Simulation summary

Task: estimate the transition-state theory on rev-vdW-DF2//r2SCAN+rVV10 result for the reaction O-H* + O-GaMe2* → (O)2GaMe* + CH4 (later ligand exchange; following O-H* + GaMe3 → O-GaMe2* + CH4; the grafted Ga is bonded to one O and one OH of the surface) on Si(100)-2×1 slab with one OH on every dimer atom on one side of the row and one H on every dimer atom on the other (simulation cell of area 1.18 nm²) (remark: r2SCAN+rVV10 missed its lab check on barriers).
Answer: log₁₀(k/s⁻¹) for barrier crossing at 100 °C -0.3, log₁₀(k/s⁻¹) for barrier crossing at 200 °C 2.4, log₁₀(k/s⁻¹) for barrier crossing at 300 °C 4.2 and log₁₀(k/s⁻¹) for barrier crossing at 400 °C 5.4

Q: What does transition-state theory on RPBE//r2SCAN+rVV10 give for the reaction BCl2* → BCl* + Cl* (decomposition of an adsorbed fragment; the group's Cl moves to a surface Ge atom that is three or more bonds from its site, and its B atom bonds to a surface Ge atom that is bonded to its site) at neighbouring atoms of two dimers in one row (Ge-BCl2 and Ge-Cl) on otherwise clean Ge(001)-2×1 (2.56 nm² cell) (remark: r2SCAN+rVV10 missed its lab check on barriers)?
A: The log10 of the rate constant in s⁻¹ at 300 °C is 3.0, the log10 of the rate constant in s⁻¹ at 400 °C is 4.4 and the log10 of the rate constant in s⁻¹ at 500 °C is 5.4.

Q: What does transition-state theory on HSE06-D3(BJ)//r2SCAN+rVV10 give for the reaction O-H* + GeCl4 + NMe3 → O-GeCl3* + NMe3·HCl (first ligand exchange) on low-cristobalite SiO₂(101) carrying 4.9 single (Q³) SiOH groups per 100 Å² (simulation cell of area 1.63 nm²) (remark: r2SCAN+rVV10 missed its lab check on barriers; the products lie above the transition state)?
A: The log_10 k(100 °C) for barrier crossing by the adsorbed reactant (k in s⁻¹) is 2.9, the log_10 k(200 °C) for barrier crossing by the adsorbed reactant (k in s⁻¹) is 4.8, the log_10 k(300 °C) for barrier crossing by the adsorbed reactant (k in s⁻¹) is 6.0 and the log_10 k(400 °C) for barrier crossing by the adsorbed reactant (k in s⁻¹) is 6.8.

Q: What does transition-state theory on r2SCAN+rVV10 give for the reaction N-H* + AlMeCl2 → N-AlCl2* + CH4 (first ligand exchange) on β-Si3N4(0001) with 6.0 NH2 and 6.0 NH per nm² (1.50 nm² cell) (remark: this method missed its lab check on barriers)?
A: The log_10 k(100 °C) for barrier crossing by the adsorbed reactant (k in s⁻¹) is -6.1, the log_10 k(200 °C) for barrier crossing by the adsorbed reactant (k in s⁻¹) is -1.9, the log_10 k(300 °C) for barrier crossing by the adsorbed reactant (k in s⁻¹) is 0.8 and the log_10 k(400 °C) for barrier crossing by the adsorbed reactant (k in s⁻¹) is 2.7.

Q: What does transition-state theory on r2SCAN+rVV10 give for the reaction OH* → O* + H* (decomposition of an adsorbed fragment; the group's H moves to a surface N atom that is three or more bonds from its site, and its O atom bonds to a surface In atom that is two bonds from its site) at two bonded surface atoms (In-OH and N-H) on otherwise adsorbate-free InN(112̄0) surface (surface supercell of 1.40 nm²) (remark: this method missed its lab check on barriers; the reference surface relaxed to a lower form)?
A: The log10 of the rate constant in s⁻¹ at 400 °C is 7.5, the log10 of the rate constant in s⁻¹ at 550 °C is 8.3 and the log10 of the rate constant in s⁻¹ at 700 °C is 8.9.

Q: What does transition-state theory on HSE06-D3(BJ)//r2SCAN+rVV10 give for the reaction O-H* + AlMeCl2 → O-AlCl2* + CH4 (first ligand exchange) on hydroxylated α-Al₂O₃(0001) with 15.3 bridging OH per nm² (simulation cell of area 1.37 nm²) (remark: r2SCAN+rVV10 missed its lab check on barriers)?
A: The log_10 k(100 °C) for barrier crossing by the adsorbed reactant (k in s⁻¹) is 3.7, the log_10 k(200 °C) for barrier crossing by the adsorbed reactant (k in s⁻¹) is 5.8, the log_10 k(300 °C) for barrier crossing by the adsorbed reactant (k in s⁻¹) is 7.1 and the log_10 k(400 °C) for barrier crossing by the adsorbed reactant (k in s⁻¹) is 8.1.

Q: What does transition-state theory on HSE06-D3(BJ)//r2SCAN+rVV10 give for the reaction C2H4(g) → C2H4* (addition to dangling bonds; one C atom bonds to each site) at two top atoms that face each other across a trough (bare Ge and bare Ge) on Si(110) surface with its remaining dangling bonds terminated by H (surface supercell of 1.25 nm²) (remark: r2SCAN+rVV10 missed its lab check on barriers)?
A: The base-10 logarithm of the rate constant (s⁻¹) at 800 °C, with the adsorbed state as the initial state is 11.8 and the base-10 logarithm of the rate constant (s⁻¹) at 1000 °C, with the adsorbed state as the initial state is 12.0.